DFT results

[r2SCAN+U] orthorhombic MgNiCoO4 (No. 74): calculated smallest direct band-gap energy Eg,dir = 1.62 eV
[r2SCAN meta-GGA] cubic TaMnCo2 (No. 225), (331) face: workfunction = 4.46 eV
[r2SCAN meta-GGA] tetragonal Co6Ir (No. 139): volume = 11.9 A^3/atom
[r2SCAN+rVV10] triclinic Ir2WTe6 (No. 2): mass density = 9.56 g/cc, decomposition energy ΔEd (compound minus competing phases) = 41 meV atom⁻¹, energy of cohesion = 4.51 eV per atom, electronic density of states at the Fermi level N(EF) = 0.30 per eV per atom
[HSE06+D3] monoclinic C2NF3 (No. 14): calculated VBM–CBM gap = 8.78 eV
[HSE06, with r2SCAN's spin-orbit correction] ZnGa2SnN4 (Pna21): calculated bandgap of the PV cell absorber = 2.06 eV
[HSE06 hybrid DFT] BaAu2GeS4 (C2221): calculated smallest direct band-gap energy Eg,dir = 2.01 eV
[G0W0@r2SCAN] orthorhombic Hg2CdF6 (No. 64): smallest vertical quasi-particle gap at the G₀W₀ level with an r²SCAN reference = 4.36 eV, ΔEg (direct minus fundamental, G0W0 from r²SCAN) = 0.10 eV
[r2SCAN meta-GGA] ZnPd2SiO5 (P2221), no spin: formation energy from the elements = -1.59 eV per atom
[r2SCAN+rVV10] trigonal La4AsO2 (No. 143): mass density = 6.65 g/cc, decomposition energy ΔEd (compound minus competing phases) = 51 meV atom⁻¹, energy of cohesion = 5.93 eV per atom, electronic density of states at the Fermi level N(EF) = 0.47 per eV per atom
[r2SCAN+U] orthorhombic AcCoO3 (No. 72): formation energy from the elements = -2.55 eV per atom
[r2SCAN meta-GGA] rhombohedral Mn2Co2Si (No. 166): max. atomic moment = 3.12 μB, magnetization = 0.00 T, spin polarization ratio at the Fermi energy (absolute value) = 0.00 %, FM stabilisation energy against the most favourable competing order = -49 meV per magnetic atom